First-principles data

crystal, space group, functional, O K-edge linear dichroism [Mb], energy of the first O K-edge peak below the conduction band minimum (BSE) [eV]
Ag2(NO3)Cl, "Pnma, no. 62", BSE on r2SCAN, 4.10, 3.0
BaCdO2, "Pnma, no. 62", BSE on r2SCAN, 1.93, -0.9
calcite-type aluminum orthoborate, -, BSE on r2SCAN, 2.72, 2.7
SrO3, "P-421m, no. 113", BSE on r2SCAN, 4.41, 4.2
La2CoGaO6, "C2/m, no. 12", BSE on r2SCAN, 1.28, 1.0
PbZrO4, I41/a, BSE on r2SCAN, 0.68, 0.6
Y2ZrO5, Pnma, BSE on r2SCAN, 1.77, 0.3
Ba2OTe, P4/nmm, BSE on r2SCAN, 0.53, -2.5
yttrium indium oxide, "P63cm, no. 185", BSE on r2SCAN, 1.58, 0.1
Ba3Bi2TeO9, "P-3c1, no. 165", BSE on r2SCAN, 0.40, 1.1
tetragonal scheelite BVO, "I41/a, no. 88", BSE on r2SCAN, 0.69, 1.3
Mg3V2O8, C2/m, BSE on r2SCAN, 2.60, 3.0
Mg2Si3O8, "C2/m, no. 12", BSE on r2SCAN, 2.23, -1.1
Pb3O2Se, Cmcm, BSE on r2SCAN, 0.88, -1.8
Ge3Sb2O9, P63/m, BSE on r2SCAN, 1.45, 0.5
KHoO2, "R-3m, no. 166", BSE on r2SCAN, 1.70, 0.2
tetragonal dysprosium niobate, -, BSE on r2SCAN, 0.79, 2.0
orthorhombic lanthanum yttrium oxide, -, BSE on r2SCAN, 0.96, 0.7
La2MgNiO6, "C2/m, no. 12", BSE on r2SCAN, 2.56, 1.5
CsNO3, Pmmn, BSE on r2SCAN, 7.28, 5.3
ferroelectric barium monoaluminate, -, BSE on r2SCAN, 0.76, 0.4
K3CaHP2O8, "C2/m, no. 12", BSE on r2SCAN, 2.05, 0.3
Hf3SnO8, "P1, no. 1", BSE on r2SCAN, 1.91, 0.2
stillwellite-type barium borophosphate, -, BSE on r2SCAN, 1.26, 0.7
cadmium arsenate, "P21/c, no. 14", BSE on r2SCAN, 2.04, -1.6
In7GeIrO8, "F-43m, no. 216", BSE on r2SCAN, 0.00, -2.2
ferroelectric SBT, -, BSE on r2SCAN, 1.02, -0.1
Ba3Ge2B6O16, "P-1, no. 2", BSE on r2SCAN, 4.58, 2.6
monazite-type strontium selenate, -, BSE on r2SCAN, 4.96, 3.2
SrAlTaO5, C2/c, BSE on r2SCAN, 1.52, 1.8
Ba2CuO2I, "P21/m, no. 11", BSE on r2SCAN, 2.01, 1.1
Rb2Na3InO4, "Pnnm, no. 58", BSE on r2SCAN, 1.86, 1.1